Calculations on the gas-phase dissociation Zr(NEtMe)2⁻ → Zr(NEtMe) + NEtMe⁻ with ωB97M-V//ωB97X-D3(BJ) (remark: not checked against measurements; a ground state's spin is unsure) yield a dissociation energy at 0 K of 3.57 eV.
With HSE06, we obtain for interstitial H atom in the vicinity of the a-Al$_{2}$O$_{3}$/a-InGa$_{3}$Zn$_{2}$O$_{8}$ interface (2.6 Å into the amorphous Al2O3 from interface 1, bonded to 1 O at charge +1, bonded to 1 Al at charge -1) (remark: one site in one model) a net spin moment (charge state +1) of 0.00 μB, a length of the H atom's shortest bond, to O (charge state +1) of 0.962 Å and an intrinsic atomic orbital (IAO) charge of the H atom (charge state +1) of 0.39 e.
Calculations on a defect pair of a P-for-Si substitution and interstitial O (P$_\text{Si}$–O$_\text{i}$) in 4H-SiC (in its lowest form at each charge) with r2SCAN (remark: not checked against measurements) yield a lowest principal value of the elastic dipole (positive if it expands the crystal) (charge +1, Fermi level at the valence band top) of 0.8 eV, a middle principal value of the elastic dipole (positive if it expands the crystal) (charge +1, Fermi level at the valence band top) of 6.1 eV and a highest principal value of the elastic dipole (positive if it expands the crystal) (charge +1, Fermi level at the valence band top) of 24.4 eV.
With B2GP-PLYP-D3(BJ)//ωB97X-D3(BJ), we obtain for gaseous NbO2Br (name: bromodioxoniobium) (remark: not checked against measurements) an adiabatic ionization energy of 10.79 eV, a vertical electron affinity of 2.13 eV, an adiabatic electron affinity of 2.35 eV and an anion vertical detachment energy of 2.42 eV.
With a collision-limit estimate on PBE0-D3(BJ), we obtain for the gas-phase reaction BCl2(OMe) → BCl2 + OMe (remark: not checked against measurements) a log10 of an upper bound on the high-pressure rate constant in s⁻¹ (200 °C) of -40.9, a log10 of an upper bound on the high-pressure rate constant in s⁻¹ (300 °C) of -30.5 and a log10 of an upper bound on the high-pressure rate constant in s⁻¹ (400 °C) of -23.2.
Calculations on B on N's site in β-Si3N4 [P63/m] (2c (on the threefold axis) N site, neutral, B relaxed off the site) with r2SCAN + T-matrix (remark: not checked against measurements; this method makes the pure crystal's conductivity far too high) yield a resonant phonon-scattering frequency of 5.5 THz.
Calculations on the gas-phase reaction Nb(NtBu)(OtBu)3 → Nb(NtBu)(OtBu)2 + OtBu with a collision-limit estimate on r2SCAN-D4//PBE0-D3(BJ) (remark: not checked against measurements) yield a log10 of an upper bound on the high-pressure rate constant in s⁻¹ (200 °C) of -27.2, a log10 of an upper bound on the high-pressure rate constant in s⁻¹ (300 °C) of -18.7 and a log10 of an upper bound on the high-pressure rate constant in s⁻¹ (400 °C) of -12.7.
With r2SCAN+rVV10, we obtain for the band of the symmetric Si-Cl stretch of Cl bonded to Si (mixed with the Si-Si stretch of Si bonded to three Cl and Si; one mode per cell) at the reacting site after the step SiHCl3(g) → SiCl3* + H* (at two bonded surface atoms (bare Si and bare Si)) on Si(110) with adsorbed H covering the rest of the surface (1.3 nm² cell) (remark: the product may have lower forms) a harmonic wavenumber of 526 cm-1 and a harmonic wavenumber with D in place of H of 528 cm-1.
With r2SCAN, we obtain for H_O (one H on an O site) in amorphous In-Ga-Zn oxide with In:Ga:Zn = 1:4:1 (remark: a learned potential made the glass; not checked against measurements) a standard deviation over sites of the reaction energy per H of filling the vacancy from H2 gas (charge 0 when empty and +1 when filled, Fermi level at the conduction band minimum) of 0.36 eV and a standard deviation over sites of the reaction energy per H of filling the vacancy from H2 gas (charge +2 when empty and +1 when filled, Fermi level at the conduction band minimum) of 0.37 eV.
With HSE06, we obtain for cation-codoped polar orthorhombic Hf$_{0.5}$Zr$_{0.5}$O$_{2}$ containing Sc (3.12% of cation sites) and Ta (3.12% of cation sites) (stress-free, one quasi-random Hf15Zr15ScTaO64 cell, single domain, axis 1 the long one and 3 along the polarization as counted from fluorite) (remark: not checked against measurements) a piezoelectric constant d33 of -1.6 pm/V, a piezoelectric constant d31 of -4.6 pm/V, a piezoelectric constant d32 of -1.9 pm/V, a piezoelectric constant d15 of -4.0 pm/V, a piezoelectric constant d24 of 6.2 pm/V and a piezoelectric constant d33,f of a clamped film (along c) of -3.37 pm/V.
With optB88-vdW on rev-vdW-DF2 geometries, we obtain for an ordered monolayer of the thiol C2H6S (R-SH → RS* + H*, R = ethyl, H* on a surface anion) on bare monoclinic ZrO2(-111) (remark: not checked against measurements; a small difference, which magnifies errors; at one density or more, protons moved, so the layer isn't quite the equation's product) a reaction energy per added molecule (on going from 2.25 to 4.51 per nm², negative if favourable) of -1.0 eV.
Calculations on a Pbcn Hf$_{0.5}$Zr$_{0.5}$O$_{2}$ (100) slab in vacuum (6 cation layers) (indexed on a 4.9 × 5.7 × 5.2 Å cell, Hf and Zr in alternate planes, with 1 H2O taken up on each face per 30 Å² cell) with r2SCAN+rVV10 (remark: not checked against measurements) yield a mean cation Bader charge in cation layer 1 (counted from the surface, mean of both faces) of 2.64 e, a mean cation Bader charge in cation layer 2 (counted from the surface, mean of both faces) of 2.68 e and a mean cation Bader charge in cation layer 3 (counted from the surface, mean of both faces) of 2.68 e.
With ωB97M-V/SMD//B3LYP-D4, we obtain for the third intermediate in the aqueous cleavage of the Si-O bond of SiF3-OB(OH)2 (a cluster model of borosilicate glass) by HF (3 further explicit waters, etchant at 1 mol/L, associative path; at this point: adduct) a Si-O Wiberg bond order (bond to the leaving group) of 0.37, an intrinsic atomic orbital charge on the central Si of 2.01 e and an intrinsic atomic orbital charge on the leaving O of -0.71 e.
Calculations on a Zn atom (bonded to 5 O; to 4 O without the defect; 3.23 Å from the defect) at an O vacancy (charge 0; the missing O was bonded to 1 In, 1 Ga and 1 Zn; nearest metals Zn at 2.2 Å, In at 2.2 Å, Ga at 2.6 Å, Zn at 3.2 Å and Zn at 3.3 Å) in amorphous InGaZnO$_{4}$ with a low mass density of 5.53 g cm⁻³ with LAK on r2SCAN geometries (remark: such values missed their lab check; a learned potential made the glass; it may ionize in a larger cell; the sign means little, as η is near 1) yield a quadrupole coupling C_Q of ⁶⁷Zn of 22.3 MHz.
With RPBE on rescaled PBEsol geometries, we obtain for Ru(01$\bar{1}$4) surface [P6$_{3}$/mmc] (unreconstructed, vicinal to (0001)) (remark: not checked against measurements) a surface energy of 2.77 J/m2.
Calculations on an O atom (neighbours Ga at 1.87 Å (which has 5 O), Ga at 1.89 Å (5 O), In at 2.07 Å (5 O); 3.64 Å from the defect) at an O vacancy (charge +2; the missing O was bonded to 3 In; nearest metals In at 1.9 Å, In at 2.3 Å, In at 2.4 Å, In at 3.1 Å and Ga at 3.2 Å) in amorphous indium-gallium oxide (1:1 In:Ga) with r2SCAN (remark: such values missed their lab check; a learned potential made the glass) yield a quadrupole coupling C_Q of ¹⁷O of 4.20 MHz and a field-gradient asymmetry η of 0.34.